[SCAN+rVV10] BaTiP2 [R-3m], in the BaHfP2 lattice: density of states within about 0.2 eV of the Fermi level = 0.214 states/eV per atom, mean Fermi velocity = 4.535 10⁵ m/s
[r2SCAN+D3(BJ)] Cd2SnCuO4 [Imm2]: density of states within about 0.2 eV of the Fermi level = 0.234 states/eV per atom